DFT results

Measurements on NH4La(SO4)2 (phase not stated) find a refractive index of 1.655 (least principal value).
Q: What does r²SCAN give for monoclinic ammonium lanthanum sulfate (space group P2$_{1}$/m) (remark: has imaginary modes)?
A: The high-frequency relative permittivity is 2.70, the n is 1.64, the n$_{max}$ − n$_{min}$ is 0.034, the optical reflectivity at photon energies below E$_{g}$ is 0.059, the electronic polarizability α$_{e}$ is 15.3 Å³ per formula unit and the frequency of the highest polar LO mode is 3468 cm^-1.

Task: estimate the r²SCAN result for monoclinic Ba$_{5}$B$_{4}$O$_{10}$F$_{2}$ (space group C2/c).
Answer: frequency of the highest polar LO mode 1430 cm^-1

Q: What does r²SCAN give for MnP-type platinum monogermanide (space group Pnma)?
A: The Drude plasma frequency is 4.5 eV, the root-mean-square Fermi velocity is 0.74 ×10⁶ m/s, the Allen–Dynes logarithmically averaged phonon energy is 11 meV, the coupling-weighted RMS phonon energy is 13 meV, the electron-phonon coupling constant λ times mean square phonon energy is 62 meV² and the phonon energy at which the cumulative electron-phonon coupling λ(ω) reaches half its total is 9.8 meV.

Task: estimate the r2SCAN+U result for orthorhombic Na$_{2}$CoGeO$_{4}$ (space group Pmn2$_{1}$) (absolute temperature 600 K).
Answer: median phonon MFP for thermal transport 19 nm, median group velocity of heat-carrying phonons 2.7 km s⁻¹ and κ-weighted median phonon relaxation time 6.1 ps

Q: What does r²SCAN give for monoclinic Lu$_{2}$GeO$_{5}$ (space group C2/c) (absolute temperature 600 K)?
A: The cubic force at classical thermal amplitudes (% of harmonic) is 21, the 4ph percentage of the scattering rate of heat-carrying modes is 17 and the coherences' conductivity κ$_{C}$ as a percentage of total lattice thermal conductivity is 37.

Q: What does HSE06 + SOC give for hole carriers in paradamite (Zn$_{2}$(AsO$_{4}$)(OH))?
A: The highest power factor normalised by the relaxation time at 300 K is 16 ×10¹⁰ W/(m K² s), the highest power factor normalised by the relaxation time at 600 K is 23 ×10¹⁰ W/(m K² s) and the highest power factor normalised by the relaxation time at 900 K is 26 ×10¹⁰ W/(m K² s).

Q: What does r2SCAN + SOC give for hexagonal Dy$_{2}$NiAs$_{2}$ (space group P6$_{3}$/mmc) (remark: The undoped crystal's own electrons and holes change the coefficient by 10 μV/K or more up to 10²¹ per cm³ at 300 K, up to 10²¹ at 600 K and up to 10²¹ at 900 K, and the second set's often at heavier doping and lower temperature too. Those values, of which some even have their sign reversed, hang on the overlap, and on giving electrons and holes the same relaxation time. r2SCAN can close a real gap. In the DFT code and without spin-orbit coupling, HSE06 gives these bands no gap)?
A: The Seebeck coefficient S of the undoped material at 300 K is -8 μV K⁻¹, the Seebeck coefficient S of the undoped material at 600 K is -17 μV K⁻¹ and the Seebeck coefficient S of the undoped material at 900 K is -24 μV K⁻¹.

Q: What does r²SCAN give for orthorhombic HgZn$_{2}$S$_{3}$ (space group Fdd2) (remark: signs depend on the cell's orientation)?
A: The electronic EO coefficient r$_{13}$^el is 2.51 pm/V, the electronic EO coefficient r$_{23}$^el is -2.52 pm/V, the electronic EO coefficient r$_{51}$^el is 2.57 pm/V, the electronic EO coefficient r$_{42}$^el is -2.55 pm/V and the electronic EO coefficient r$_{33}$^el is -0.01 pm/V.

Q: What does r²SCAN give for the O 1s photoelectron line of monoclinic Ba$_{2}$Sn$_{3}$O$_{8}$ (space group C2/m) (reference: IrO2, in space group 136)?
A: The binding energy below the valence band edge is 528.06 eV, the core-level shift (CLS) is -1.94 eV, the core-level shift excluding final-state screening is -3.55 eV and the final-state part of the XPS binding energy shift is 1.61 eV.

Q: What does r²SCAN give for hexagonal LaZn$_{5}$ (space group P6/mmm)?
A: The resistivity at 300 K with current parallel to a is 39 μΩ cm and the c-axis resistivity at 300 K is 22 μΩ cm.

Task: estimate the r2SCAN + SOC result for hole carriers in biphosphammite (ammonium dihydrogen phosphate) (remark: The holes are so heavy that they may hop rather than move in bands, which the calculation assumes).
Answer: highest power factor normalised by the relaxation time at 300 K 12 ×10¹⁰ W/(m K² s), highest power factor normalised by the relaxation time at 600 K 11 ×10¹⁰ W/(m K² s) and highest power factor normalised by the relaxation time at 900 K 9.9 ×10¹⁰ W/(m K² s)

Q: What does r2SCAN + SOC give for electron transport in rhombohedral Hg$_{4}$ZnTe$_{5}$ (space group R3m) (remark: The undoped crystal's own electrons and holes change the coefficient by 10 μV/K or more up to 10¹⁸ per cm³ at 300 K, up to 10¹⁹ at 600 K and up to 10¹⁹ at 900 K, and the second set's often at heavier doping and lower temperature too. Those values hang on the overlap, and on giving electrons and holes the same relaxation time. r2SCAN can close a real gap)?
A: The S (600 K, doping 1e+18 cm⁻³) is -70 μV K⁻¹ and the S (600 K, doping 1e+19 cm⁻³) is -90 μV K⁻¹.